| compound | symmetry | functional | formation energy per atom [eV atom⁻¹] | lab value |
|---|---|---|---|---|
| orthorhombic LuOCl | Pmmn, #59 | rev-vdW-DF2 | -3.17 | LuOCl (phase not stated): formation enthalpy = -227 kcal/mol, or -3.28 eV/atom (298 K) |